Calculated properties

GGA-PBEsol run on TiGaCr3Se8 (R3m), 120° spin configuration finished: average nearest-neighbor distance ⟨dNN⟩ = 2.431 angstrom
r²SCAN run on AlIn2As3 (I4/mmm) finished: density of states within about 0.2 eV of the Fermi energy = 0.467 states/eV per atom
TASK run on HgZn2SeTe2 (P3m1), on the lattice of PbZn2SeTe2 (remark: doubtful: the gap is so narrow that the bands may be crossed or inverted) finished: calculated direct gap Eg,dir = 0.056 eV
GGA-PBEsol run on zircon lutetium orthovanadate, +1% [110] uniaxial strain finished: E_strain = 0.204 meV atom⁻¹, applied uniaxial stress (σ > 0 for tension) = 0.773 GPa